Computed values

With DFT-r2SCAN, we obtain for Sn$_2$Hf$_3$O$_8$ (10$\bar{1}$) [P2$_1$/c] a surface energy σ of 1.2 J/m^2.